r2SCAN+U gives BaNiCo2F8 (P-1) a formation energy per atom of -2.71 eV per atom.
r2SCAN meta-GGA predicts that SrBiO3 (R-3) has a reflection dip wavelength λ_dip of 400 nm and a reflectance R(λ_dip) of 12 %.
r2SCAN meta-GGA gives La2RhPt (Amm2) a shear modulus μ of 21.6 GPa, an E-modulus of 59.7 GPa, a ν of 0.38, a mass density of 9.79 g/cc, a hydrostatic bulk modulus of 85.2 GPa and a universal anisotropy index A^U of 1.2.
r2SCAN meta-GGA predicts that Y4GeSe3 (I4/mmm) has a band center ε_4p − EF of occupied Se states of -5.02 eV.